r²SCAN+rVV10 predicts that single Re atom on freestanding 1T-SnS$_2$ monolayer with one S vacancy in the top S layer (adsorption site on approach from below) (remark: the spin state depends on the k-mesh) has a Hirshfeld magnetic moment of Re of 1.39 Bohr magnetons and a total spin magnetic moment of 3 Bohr magnetons.